Computed values

| Formula | Functional | Zn-H bond length to the leaving ligand in the reactant [angstrom] | Summed Wiberg-Mayer bond order to the departing ligand | Relaxed bond stiffness (inverse compliance) of the bond being cleaved [N/m] | sum of Bader atomic charges over the leaving ligand in the reactant [e] | Electronic bond dissociation energy without fragment relaxation [kJ/mol] |
|---|---|---|---|---|---|---|
| gas-phase reaction ZnHF → ZnF + H | PBE0-D3(BJ) | 1.488 | 0.72 | 251 | -0.27 | 340 |